First-principles data

Crystal; Space group; Case; Functional; Remark; Isotropic part of the nitrogen-14 hyperfine tensor [MHz]; Nitrogen-14 anisotropic hyperfine parameter (A∥ − a)/2 [MHz]
wurtzite AlN; P63mc; B on Al's site next to Ge on Al's site, charge 0, spin 1/2, about C1 symmetry, nucleus: N with 3 Al at 1.88 to 1.90 Å and 1 Ge at 1.95 Å, 1.95 Å from the atom with the most spin; r²SCAN on HSE06 geometries; "this charge is never the stable one; in a test radical the isotropic part was over 25% off the all-electron value"; 33.5; 3.05